* In<sub>3</sub>Ir [No. 136]: DFT (r2SCAN) crystallographic density D<sub>x</sub> 9.91 g/cm3, ΔE vs. competing phases -21 meV/atom, energy of cohesion 3.85 eV/atom, density of states at the Fermi level 0.19 per eV per atom
* AsGeLaO<sub>6</sub> [No. 149]: DFT (PBEsol) crystallographic density D<sub>x</sub> 5.75 g/cm3
* AcOSb [No. 129]: r2SCAN+rVV10 crystallographic density D<sub>x</sub> 7.75 g/cm3, ΔE vs. competing phases 14 meV/atom, energy of cohesion 5.61 eV/atom, density of states at the Fermi level 0.17 per eV per atom
* Sr2NbO4 [I4/mmm]: r2SCAN+rVV10 crystallographic density D<sub>x</sub> 5.44 g/cm3, ΔE vs. competing phases 23 meV/atom, energy of cohesion 6.25 eV/atom, density of states at the Fermi level 0.22 per eV per atom
* BrNOSm<sub>2</sub> [No. 156]: DFT (r2SCAN) crystallographic density D<sub>x</sub> 6.81 g/cm3, ΔE vs. competing phases 5 meV/atom
* β-SnS [Cmcm]: r2SCAN+rVV10 crystallographic density D<sub>x</sub> 5.25 g/cm3, ΔE vs. competing phases 23 meV/atom, energy of cohesion 3.77 eV/atom [measured: SnS (Pnma): cohesive energy = 682 kJ/mol (heats of formation); SnS (orthorhombic, Pnma): density = 5.08 g/cm³]
* Cl<sub>2</sub>S<sub>2</sub>Sn<sub>3</sub> [No. 166]: r2SCAN+rVV10 crystallographic density D<sub>x</sub> 4.41 g/cm3, ΔE vs. competing phases 111 meV/atom, energy of cohesion 3.45 eV/atom
* BaBiPo<sub>2</sub>Te [No. 129]: r2SCAN+rVV10 crystallographic density D<sub>x</sub> 7.88 g/cm3, ΔE vs. competing phases 22 meV/atom, energy of cohesion 3.32 eV/atom, density of states at the Fermi level 0.28 per eV per atom